Simulation summary

PBE predicts that ordered Hf₀.₅Zr₀.₅N in P4/nmm (+1% biaxial strain in the (001) plane) has an out-of-plane strain ε⊥ for the (001) orientation of -0.438 %.
PBE predicts that KGdIr2Se6 in P4/mmm (+1.2% biaxial strain in the (001) plane) has an out-of-plane strain ε⊥ for the (001) orientation of -1.101 %.
PBEsol gives CuGaCd in Pmmm (-1.5% biaxial strain in the (001) plane) (remark: doubtful) an out-of-plane strain ε⊥ for the (001) orientation of 1.033 %.
PBEsol predicts that Fe₇PtPd₆ in P4/mmm (-0.75% biaxial strain in the (001) plane) has an out-of-plane strain ε⊥ for the (001) orientation of 0.791 %.
PBEsol predicts that ordered InAs₀.₆Sb₀.₄ in I4̄m2 (-0.8% biaxial strain in the (001) plane) has an out-of-plane strain ε⊥ for the (001) orientation of 0.898 %.
PBE predicts that HfGeSi₄N₈ in I4̄ (-4.5% biaxial strain in the (001) plane) has an out-of-plane strain ε⊥ for the (001) orientation of 6.577 %.
PBEsol predicts that Pb₂HfSnO₆ in P4/m (-0.75% biaxial strain in the (001) plane) has an out-of-plane strain ε⊥ for the (001) orientation of 0.553 %.
PBE predicts that kesterite Cu₂MgSnS₄ (+3% biaxial strain in the (001) plane) has an out-of-plane strain ε⊥ for the (001) orientation of -3.858 %.
PBE gives ordered Cs₀.₅Rb₀.₅Cl in P4/mmm (-1% biaxial strain in the (001) plane) an out-of-plane strain ε⊥ for the (001) orientation of 0.329 %.
PBE gives InBP₂ in P4̄m2 (+2% biaxial strain in the (001) plane) an out-of-plane strain ε⊥ for the (001) orientation of -1.313 %.
LDA predicts that rutile GeO₂ in P4₂/mnm (-0.8% biaxial strain in the (001) plane) has an out-of-plane strain ε⊥ for the (001) orientation of 0.519 %.
LDA gives tetragonal SiS₂ (-0.75% biaxial strain in the (001) plane) an out-of-plane strain ε⊥ for the (001) orientation of 0.907 %.
PBE predicts that CuO in P4₂/mmc (+0.75% biaxial strain in the (001) plane) has an out-of-plane strain ε⊥ for the (001) orientation of -0.527 %.
r2SCAN predicts that BaPbHf₂O₆ in P4/mmm (-0.8% biaxial strain in the (001) plane) has an out-of-plane strain ε⊥ for the (001) orientation of 0.435 %.
PBE predicts that double perovskite Sr₂MgWO₆ in I4/m (-2.4% biaxial strain in the (001) plane) has an out-of-plane strain ε⊥ for the (001) orientation of 2.090 %.
PBEsol gives YCu₄Al₈ in I4/mmm (-1.5% biaxial strain in the (001) plane) an out-of-plane strain ε⊥ for the (001) orientation of 0.927 %.
PBE gives matlockite (PbFCl) (-3% biaxial strain in the (001) plane) an out-of-plane strain ε⊥ for the (001) orientation of 5.076 %.
PBE+D3(BJ) predicts that AuI in P42/ncm (+4.5% biaxial strain in the (001) plane) has an out-of-plane strain ε⊥ for the (001) orientation of -4.833 %.
PBEsol gives Na₂Zn₂SiSe in P4mm (-1.5% biaxial strain in the (001) plane) an out-of-plane strain ε⊥ for the (001) orientation of 0.947 %.
PBE gives Sr₂TiCrO₆ in P4/mmm (-2.25% biaxial strain in the (001) plane) an out-of-plane strain ε⊥ for the (001) orientation of 1.719 %.
PBEsol predicts that TaSbV2O10 in P4 (-0.8% biaxial strain in the (001) plane) has an out-of-plane strain ε⊥ for the (001) orientation of 0.139 %.
PBEsol predicts that Cu₆TaVSe₈ in P4̄m2 (-2% biaxial strain in the (001) plane) has an out-of-plane strain ε⊥ for the (001) orientation of 0.945 %.
r2SCAN predicts that ordered Mo₀.₅W₀.₅O₃ in P4mm (+0.75% biaxial strain in the (001) plane) has an out-of-plane strain ε⊥ for the (001) orientation of -0.759 %.
PBEsol gives ordered PbZr₀.₅Ti₀.₅O₃ in I4/m (+2.4% biaxial strain in the (001) plane) an out-of-plane strain ε⊥ for the (001) orientation of -1.677 %.